First-principles data

1. crystalline Hf<sub>3</sub>VN<sub>4</sub>/a-ZrO<sub>2</sub> interface: r2SCAN meta-GGA (remark: a learned potential made the glass) work function of the parted electrode 2.899 eV, unrelaxed work of separation 2.827 J/m²
2. crystalline TaAlN<sub>2</sub>/a-Al<sub>2</sub>O<sub>3</sub> interface, with 4.5 O/nm² at the interface: r2SCAN meta-GGA (remark: a learned potential made the glass) work function of the parted electrode 5.655 eV